Calculations on Al on In's site next to Zn on In's site in bixbyite In2O3 in Ia-3 (charge 0, spin 1/2, on the In site with 6 O at a mean 2.18 Å and the In site with 6 O at a mean 2.19 Å, about C1 symmetry, nucleus: In with 6 O at 2.11 to 2.28 Å, 4.69 Å from the atom with the most spin) with HSE06 (remark: a lower, rearranged state exists; the isotropic part lacks core polarization) yield an isotropic ¹¹⁵In hyperfine coupling a of -36.2 MHz and an axial ¹¹⁵In hyperfine coupling b (A∥ = a + 2b) of 2.34 MHz.

Calculations on the (W<sub>In</sub>–V<sub>Zn</sub>) defect complex in InGaZnO<sub>4</sub> in P2/m, monoclinic (Ga and Zn ordered in rows, charge 0, spin 1/2, on the In site with 6 O at a mean 2.19 Å, about C1 symmetry, nucleus: In with 6 O at 2.14 to 2.24 Å, 3.34 Å from the atom with the most spin) with PBEsol on HSE06 geometries (remark: sensitive to the k-mesh; the isotropic part lacks core polarization) yield an isotropic ¹¹⁵In hyperfine coupling a of 294 MHz and an axial ¹¹⁵In hyperfine coupling b (A∥ = a + 2b) of 4.47 MHz.